Simulation summary

PBEsol (partly with r²SCAN force constants) + T-matrix and Boltzmann transport gives interstitial Al in C (space group Fd-3m) (charge +2, 1 unpaired electron, no free-carrier scattering) (remark: the same calculation in r2SCAN missed its lab check on dopants that give free carriers; leaves out scattering by the defect's spin or reorientation; from a small supercell, whose images affect the defect strongly) a critical defect concentration for a 10% drop in κ_L at 300 K of 1.3e+18 per cm³ and a critical defect concentration for a 50% drop in κ_L at 300 K of 1.7e+19 per cm³.

HSE06 (partly with r²SCAN force constants) + T-matrix and Boltzmann transport gives substitutional Bi on the Ge site in zinc-blende GeSi (ordered structure, +1 charge state, electron-phonon scattering neglected) (remark: the same calculation in r2SCAN missed its lab check on dopants that give free carriers; the real, disordered material conducts heat much less well) a critical defect concentration for a 10% drop in κ_L at 300 K of 1.1e+18 per cm³ and a critical defect concentration for a 50% drop in κ_L at 300 K of 3.4e+19 per cm³.

r²SCAN + T-matrix and Boltzmann transport predicts that substitutional Ta on the Sn site in tetragonal rutile SnO2 (direction-averaged, defect charge +1, carrier-phonon scattering not included) (remark: this method missed its lab check on dopants that give free carriers; the defect's scattering is probably a little low) has a critical defect concentration for a 10% drop in κ_L at 300 K of 3.5e+19 per cm³ and a critical defect concentration for a 50% drop in κ_L at 300 K of 6.2e+20 per cm³.

PBEsol (partly with r²SCAN force constants) + T-matrix and Boltzmann transport gives substitutional Zr on the C site in 4H-SiC (4H phase, Zr displaced from the quasi-cubic C site on relaxation, +2 charge state, without phonon-electron scattering, isotropic average) (remark: the same calculation in r2SCAN missed its lab check on dopants that give free carriers; the defect's scattering is probably a little low; from a small supercell, whose images affect the defect strongly) a critical defect concentration for a 10% drop in κ_L at 300 K of 1.3e+18 per cm³ and a critical defect concentration for a 50% drop in κ_L at 300 K of 2e+19 per cm³.

PBEsol (partly with r²SCAN force constants) + T-matrix and Boltzmann transport gives substitutional Na on the Zn site in ZnInGaO4 (space group R3m, no. 160) (orientationally averaged, ordered configuration, -1 charge state, without scattering by free carriers) (remark: the same calculation in r2SCAN missed its lab check on dopants that give free carriers; the defect's scattering is probably a little low; the change in the bonds probably reaches beyond the atoms calculated; the real, disordered material conducts heat much less well) a critical defect concentration for a 10% drop in κ_L at 300 K of 1.4e+20 per cm³.

PBEsol (partly with r²SCAN force constants) + T-matrix and Boltzmann transport predicts that N on P's site in zinc-blende BP (space group F-43m) (neutral) (remark: the same calculation in r2SCAN missed its lab check) has a critical defect concentration for a 10% drop in κ_L at 300 K of 2.7e+19 per cm³ and a critical defect concentration for a 50% drop in κ_L at 300 K of 4.5e+20 per cm³.

PBEsol (partly with r²SCAN force constants) + T-matrix and Boltzmann transport gives Sb on Ga's site in zinc-blende GaP (space group F-43m) (charge +2, no free-carrier scattering) (remark: the same calculation in r2SCAN missed its lab check on dopants that give free carriers; the defect's scattering is probably a little low) a critical defect concentration for a 10% drop in κ_L at 300 K of 9e+18 per cm³ and a critical defect concentration for a 50% drop in κ_L at 300 K of 1.4e+20 per cm³.

r²SCAN + T-matrix and Boltzmann transport predicts that a Li substitutional in diamond cubic Si (q = -1, 2S = 2, no scattering by free electrons or holes) (remark: this method missed its lab check on dopants that give free carriers; leaves out scattering by the defect's spin or reorientation; rough, as its electronic state depends on the k-points; rough, as an atom is too loosely held to be harmonic) has a critical defect concentration for a 10% drop in κ_L at 300 K of 1.3e+18 per cm³ and a critical defect concentration for a 50% drop in κ_L at 300 K of 2.4e+19 per cm³.

HSE06 (partly with r²SCAN force constants) + T-matrix and Boltzmann transport gives substitutional Mo on the Al site in α-Al2O3 (zero charge, 3 unpaired e⁻, directional avg.) (remark: the same calculation in r2SCAN missed its lab check; leaves out scattering by the defect's spin or reorientation) a critical defect concentration for a 10% drop in κ_L at 300 K of 3.4e+19 per cm³ and a critical defect concentration for a 50% drop in κ_L at 300 K of 6.1e+20 per cm³.

r²SCAN + T-matrix and Boltzmann transport gives Co on Al's site in zinc-blende AlP (space group F-43m) (charge -1, 3 unpaired electrons, no free-carrier scattering) (remark: this method missed its lab check on dopants that give free carriers; the defect's scattering is probably a little low; leaves out scattering by the defect's spin or reorientation) a critical defect concentration for a 10% drop in κ_L at 300 K of 1.5e+19 per cm³ and a critical defect concentration for a 50% drop in κ_L at 300 K of 2e+20 per cm³.

PBEsol (partly with r²SCAN force constants) + T-matrix and Boltzmann transport predicts that F on O's site in MgO (space group Fm-3m) (charge +1, no free-carrier scattering) (remark: the same calculation in r2SCAN missed its lab check on dopants that give free carriers; the defect's scattering is probably a little low) has a critical defect concentration for a 10% drop in κ_L at 300 K of 1.1e+20 per cm³.

HSE06 (partly with r²SCAN force constants) + T-matrix and Boltzmann transport gives Si on As's site in cubic BAs (space group F-43m) (charge -1, no free-carrier scattering) (remark: the same calculation in r2SCAN missed its lab check on dopants that give free carriers) a critical defect concentration for a 10% drop in κ_L at 300 K of 9.3e+17 per cm³ and a critical defect concentration for a 50% drop in κ_L at 300 K of 1.1e+19 per cm³.

PBEsol (partly with r²SCAN force constants) + T-matrix and Boltzmann transport gives interstitial O in wurtzite AlN (space group P63mc) (neutral, averaged over directions) (remark: the same calculation in r2SCAN missed its lab check) a critical defect concentration for a 10% drop in κ_L at 300 K of 8.5e+18 per cm³ and a critical defect concentration for a 50% drop in κ_L at 300 K of 1.3e+20 per cm³.

r²SCAN + T-matrix and Boltzmann transport gives substitutional Mo on the In site in zinc-blende InP (q = +1, 2S = 2, no scattering by free electrons or holes) (remark: this method missed its lab check on dopants that give free carriers; the defect's scattering is probably a little low; leaves out scattering by the defect's spin or reorientation) a critical defect concentration for a 10% drop in κ_L at 300 K of 1e+19 per cm³ and a critical defect concentration for a 50% drop in κ_L at 300 K of 1.5e+20 per cm³.

r²SCAN + T-matrix and Boltzmann transport gives substitutional Ru on the Al site in B3 AlAs (q = +1, without phonon-carrier scattering) (remark: this method missed its lab check on dopants that give free carriers; the defect's scattering is probably a little low) a critical defect concentration for a 10% drop in κ_L at 300 K of 5.4e+18 per cm³ and a critical defect concentration for a 50% drop in κ_L at 300 K of 7.4e+19 per cm³.

HSE06 (partly with r²SCAN force constants) + T-matrix and Boltzmann transport gives substitutional vanadium on the Hf site in monoclinic HfO2 (direction-averaged, defect charge +1, carrier-phonon scattering not included) (remark: the same calculation in r2SCAN missed its lab check on dopants that give free carriers; the defect's scattering is probably a little low; the host's anharmonic force constants fit less well than usual) a critical defect concentration for a 10% drop in κ_L at 300 K of 2.6e+19 per cm³ and a critical defect concentration for a 50% drop in κ_L at 300 K of 4.1e+20 per cm³.